rhombohedral BaAuGe₂ in R3̄m by PET-OMat-S (machine-learned potential) => VRH shear modulus G 23.10 GPa, E_Hill 59.80 GPa, single-crystal elastic constant C11 90.74 GPa, single-crystal elastic constant C12 33.59 GPa, single-crystal elastic constant C13 31.81 GPa, single-crystal elastic constant C33 66.05 GPa